Computed values

| crystal | symmetry | method | interband ε_2 at 3 eV | interband ε_2 at 5 eV |
|---|---|---|---|---|
| Mg2BaSi | P4/nmm | DFT (r2SCAN) | 13 | 4.7 |